Computed values

| formula | method | Au-P bond length to the leaving ligand in the reactant [Å] | Wiberg-Mayer bond order to the leaving group (total) | reciprocal of the compliance constant of the bond that breaks [N/m] | QTAIM charge of the leaving ligand in the reactant [e] | unrelaxed electronic dissociation energy [kJ mol⁻¹] |
|---|---|---|---|---|---|---|
| gas-phase reaction AuMe3(PEt3) → AuMe3 + PEt3 | PBE0-D3(BJ) | 2.337 | 0.40 | 160 | 0.41 | 222 |